Ni₁ on bare wurtzite ZnO(10-10) by r2SCAN+rVV10 → minimum adatom–O distance at the TS of the lowest-barrier hop 1.92 angstrom, adatom z coordinate at the saddle point of the easiest hop, with the clean surface's topmost atom at z = 0 1.28 angstrom, net atomic charge from Bader analysis at the saddle of the easiest hop 0.39 e, absolute Hirshfeld spin moment of the adatom at the saddle point of the easiest hop 1.69 Bohr magnetons